r2SCAN on r2SCAN+rVV10 geometries predicts that a surface Ta atom (bonded to 5 N, and to In of the adsorbate; 0.6 Å below the adsorbate-free surface's top heavy atom) beside reacted InMe3 (split into CH3In (on Ta) and 2 × CH3 (on Ta)) on distorted, bare (100) slab of cubic TaN (at a coverage of 0.65/nm²) (remark: the thin slab distorts; the surface is metastable, as it has a lower form; other products may be lower) has a Bader charge on Ta in the ground state of 1.75 e and a Bader charge of Ta with the core hole (hole charge included) of 1.21 e.